Computed values

r2SCAN+rVV10 predicts that VI2Br (space group C2/m) has a formation energy from the elements of -0.85 eV/atom.
DFT-PBE predicts that Sm3Cu3Sb4 (space group I-43d) has a formation energy from the elements of -0.76 eV/atom.